{"compound": "InNiSn", "space_group": "F-43m", "method": "r2SCAN meta-GGA", "volume [Å^3/atom]": 19.6}
{"compound": "CaMgS2", "space_group": "P4/mmm", "method": "r2SCAN+D4", "electron band mass [m_e]": 0.35}
{"compound": "MoGe", "space_group": "P213", "method": "PET-OMAD-S (machine-learned potential)", "volume [Å^3/atom]": 15.1}
{"compound": "CdGeTeO6", "space_group": "P312", "method": "SevenNet-l3i5 (machine-learned potential)", "single-crystal elastic constant C44 [GPa]": 30.64, "ν (Hill average)": 0.315, "speed of sound (longitudinal, polycrystalline) [km/s]": 5.361, "transverse acoustic velocity vT in polycrystalline form [km/s]": 2.786, "Debye temperature from elastic wave velocities [K]": 399.3}